First-principles data

[HSEsol] (10-10) hexagonal Mg2Rh surface (P-62m, no. 189), thickness t = 19.4 Å: electron work function = 3.7 eV
[HSE06] ZrPd6Zn (P4/mmm), neutral Zn-on-Pd antisite (site 2 of 2), 32-atom cell: near-Fermi-level density of states (DOS, window half-width ≈ 0.4 eV) = 0.258 states/eV per atom
[rev-vdW-DF2] (001) orthorhombic AgBaMg surface (Pnma, no. 62), thickness t = 4.5 Å: near-Fermi-level density of states (DOS, window half-width ≈ 0.2 eV) = 0.793 states/eV per atom
[rVV10] triclinic BiSb5SeTe8 (P1, no. 1), neutral Te vacancy (site 8 of 8), 30-site supercell, all Δμ = 0 relative to the elemental phases: formation energy E_f = 1.6 eV
[HSE06+D3(BJ)] monoclinic ordered GaTe0.125Se0.375S0.5 (Cm, no. 8): formation energy per atom = -0.7 eV per atom
[GGA-PBEsol] (100) monoclinic Al2GaTi3 surface (C2/m, no. 12), thickness t = 16.9 Å: electron work function = 4.0 eV
[r²SCAN+rVV10] hexagonal Ge2Ru3Sc3Si (P-62m, no. 189), neutral H in an interstitial position, 27-site supercell, all Δμ = 0 relative to the elemental phases: formation energy E_f = 0.1 eV
[HISS] monoclinic ordered W0.5Mo0.5STe (P2/m, no. 10), freestanding sheet, 3-layer stack: calculated band gap E_g = 0.9 eV
[TASK] monoclinic BiO2SbSr2Te3 (Cm, no. 8): calculated band gap E_g = 1.2 eV
[optB88-vdW] (001) monoclinic Mo2Ta5 surface (C2/m, no. 12), thickness t = 14.3 Å: near-Fermi-level density of states (DOS, window half-width ≈ 0.2 eV) = 0.859 states/eV per atom
[HSE06] (100) monoclinic Al2O6SrTi surface (C2/c, no. 15), thickness t = 7.8 Å: calculated band gap E_g = 6.1 eV
[r²SCAN-L] TaSn4Se10 (P-3m1), As substituting for Se (site 2 of 5), 1 in 30: near-Fermi-level density of states (DOS, window half-width ≈ 0.4 eV) = 0.268 states/eV per atom
[HSE06] (001) orthorhombic Ag2GeS4Sr surface (I222, no. 23), thickness t = 7.6 Å: VBM depth below vacuum = 6.0 eV
[OFR2] Hf3S2SeTe3 (Cm), Bi substituting for Hf (next to 2 S, 1 Se and 3 Te), 1 in 9: near-Fermi-level density of states (DOS, window half-width ≈ 0.4 eV) = 0.204 states/eV per atom
[GGA-PBEsol] tetragonal AgCuSr (I-4m2, no. 119): near-Fermi-level density of states (DOS, window half-width ≈ 0.4 eV) = 0.410 states/eV per atom
[LDA] Sr2IrAuIn4 (Amm2), (010) surface, 4.5 Å film: electron work function = 3.1 eV